Zr3NiCu2Al3(10-10) (P-62m, hexagonal), d_slab = 11.2 Å by HSE -> calculated band gap E_g 0.00 eV
LaPdBi2 (P4/nmm), (101) surface, 8.4 Å film by HSE -> calculated band gap E_g 0.00 eV